With scalar-relativistic r²SCAN, we obtain for the Si + Ba system (two neutral atoms in free space) (lowest-lying state found, unrestricted orbitals) a number of spin-up minus spin-down electrons with the atoms 2 Å apart of 0.00, a number of spin-up minus spin-down electrons with the atoms 2.2 Å apart of 0.00 and a number of spin-up minus spin-down electrons with the atoms 2.4 Å apart of 2.
Calculations on the F + In system (two neutral atoms in free space) (lowest-lying state found, unrestricted orbitals) with scalar-relativistic r²SCAN yield a number of spin-up minus spin-down electrons with the atoms 0.2 Å apart of 2, a number of spin-up minus spin-down electrons with the atoms 0.25 Å apart of 2, a number of spin-up minus spin-down electrons with the atoms 0.3 Å apart of 2, a number of spin-up minus spin-down electrons with the atoms 0.35 Å apart of 2, a number of spin-up minus spin-down electrons with the atoms 0.4 Å apart of 2 and a number of spin-up minus spin-down electrons with the atoms 0.45 Å apart of 2.